DFT results

At the ωB97X-D3(BJ) level, the reactant complex of the gas-phase ligand exchange WH2Cp2 + AlI3 → WHCp2I + AlHI2 (spin-zero state) shows an Al-H internuclear distance for the bond formed in going from reactants to products of 2.04 Å and a Mayer bond order of the Al–H bond formed in the reaction of 0.17.
At the ωB97X-D3(BJ) level, the transition state of the gas-phase ligand exchange MoHCp(CO)3 + Al(CH3)3 → Mo(CH3)Cp(CO)3 + AlH(CH3)2 (on the singlet potential energy surface) shows an Al···H separation in the nascent bond of 1.61 Å and a Mayer bond index for the forming Al-H bond of 0.67.